Simulation summary

Compound & Space group & System & Method & Remark & Result & experiment \\
\hline
sodium bismuth titanium oxide NaBiTiO4 & Pbcm, orthorhombic & - & r²SCAN+rVV10 & - & volume per atom 13.4 Å³ per atom & - \\
cesium palladium iodide Cs8PdI6 & I4/mmm, tetragonal & - & r²SCAN+rVV10 & - & calculated density 4.44 g/cc; energy relative to competing phases 40 meV per atom; cohesive energy per atom 2.70 eV/atom & - \\
cadmium hafnium nitride CdHfN2 & R-3m, rhombohedral & - & r²SCAN+rVV10 & - & compression modulus 200 GPa & - \\
NaCaOF & P4/mmm & - & DFT-r2SCAN & - & volume per atom 13.4 Å³ per atom & - \\
Ba3V2O8 & R-3m & - & DFT-r2SCAN & - & high-frequency dielectric constant 3.68; minimum optical phonon frequency at q = 0 41 cm^-1; ω_max(Γ) with LO–TO splitting 935 cm^-1 & - \\
bismuth copper oxide Bi2CuO4 & P-1, triclinic & - & r²SCAN+U+rVV10 & - & compression modulus 77 GPa & - \\
terbium manganese selenide Tb2MnSe4 & Pnma, orthorhombic & - & DFT-r2SCAN & - & formation energy from the elements -1.83 eV/atom & - \\
V-Al compound VAl4 & Cm, monoclinic & - & DFT-r2SCAN & - & formation energy from the elements -0.17 eV/atom & - \\
magnesium zinc gallium selenide Mg17Zn5Ga2Se24 & Pm, monoclinic & (0 1 0)-oriented surface & DFT-r2SCAN & perhaps lowered by a distortion & E_surf 0.54 J m⁻² & - \\
Ca-Pu-Pb compound CaPuPb6 & Fm-3m, cubic & (1 1 1)-oriented surface, slab: large & RPBE & - & H adsorption energy (RPBE) 0.45 eV; adsorption energy of CO calculated with the RPBE functional -0.64 eV; RPBE ΔΔE_ads (H − CO) 1.09 eV & - \\
Bi17 Gd1 Sb6 Se35 Te1 & Pm, monoclinic & - & r²SCAN+rVV10 & the magnetic order is undecided & magnetic moment per atom 0.12 μ_B/atom & - \\
C1 Fe1 O6 Se1 Tl1 & P1, triclinic & - & r²SCAN+U+rVV10 & - & calculated density 5.43 g/cc; energy relative to competing phases 15 meV per atom & - \\
Cd2 Ge1 Te4 & I-4, tetragonal & neutral vacant Ge site, μ_Ge at the Ge-rich limit & r²SCAN+rVV10 & - & E_form 2.05 eV & - \\
Ge1 N4 Si6 & P21, monoclinic & - & DFT-r2SCAN & - & theoretical band gap Eg 1.66 eV & - \\
Ba3 F2 Nb8 O11 & I4/mmm, tetragonal & - & DFT-r2SCAN & - & area-weighted mean surface energy from the Wulff construction 0.57 J m⁻²; percentage of total facet area from the dominant form in the equilibrium morphology 66 %; Wulff shape flatness 4.06; elongation of the Wulff polyhedron 1; sphericity of the equilibrium crystal shape 0.65; formation energy of a 5 nm nanoparticle -2.604 eV/atom & - \\
barium magnesium silicide BaMgSi & P4/nmm, tetragonal & - & DFT-PBEsol & - & formation energy from the elements -0.43 eV/atom & - \\
sodium molybdenum arsenide NaMoAs2 & P-6m2, hexagonal & - & r²SCAN+rVV10 & - & theoretical band gap Eg 0.00 eV & - \\
zirconium sulfide Zr2S & Pnma, orthorhombic & (2 0 1)-oriented surface & r²SCAN+rVV10 & - & E_surf 1.66 J m⁻² & - \\
CsCl-type CsI(1 1 0) surface & - & - & r²SCAN+rVV10 & - & E_surf 0.21 J m⁻² & - \\
Cl4 Lu2 O1 & P42/n, tetragonal & - & DFT-r2SCAN & - & magnetic moment per atom 0.00 μ_B/atom & - \\
thallium bismuth molybdenum oxide TlBiMoO5 & P-1, triclinic & - & DFT-PBEsol & - & compression modulus 22 GPa & - \\
Sc-Ni-Sn compound ScNi4Sn & F-43m, cubic & - & DFT-PBEsol & - & shear elastic modulus 68 GPa; E 179 GPa & - \\
L12 Zr3Al(1 1 0) surface & - & - & DFT-r2SCAN & - & work function φ 3.86 eV & - \\
GeS & R-3m & - & the study of doping limits (r²SCAN+rVV10, against HSE06's band edges) & - & p-type dopability limit above the valence band edge -1.44 eV; EC − EF at the n-type doping limit 0.58 eV & - \\
calcium protactinium antimonide CaPaSb2 & R-3m, rhombohedral & - & DFT-r2SCAN & - & volume per atom 32.2 Å³ per atom & - \\
W2Mo3Si3 & I4/m & - & DFT-r2SCAN & - & compression modulus 270 GPa & - \\
ytterbium nickel rhodium arsenide YbNiRhAs2 & P4/nmm, tetragonal & (1 1 2)-oriented surface & RPBE & - & RPBE molecular adsorption energy of CO2 -0.43 eV & - \\
rubidium gallium selenide RbGaSe3 & Cc, monoclinic & - & DFT-HSE06 & - & theoretical band gap Eg 2.57 eV & - \\
cadmium zinc telluride CdZnTe2 & I-42d, tetragonal & - & DFT-r2SCAN & - & formation energy from the elements -0.57 eV/atom & - \\
hexagonal diamond Si & - & - & HSE06 with spin-orbit coupling & - & Eg,dir − Eg (HSE06+SOC) 0.74 eV; decrease in the HSE06 bandgap on including SOC 0.02 eV & - \\
Y5GaSi6O21 & C2 & - & PBE0 & - & formation energy from the elements -3.22 eV/atom & - \\
fcc Ca & Fm-3m & (111) surface & r²SCAN+rVV10 & - & work function φ 3.12 eV & Ca (Fm-3m): work function = 2.9 eV (approximate) \\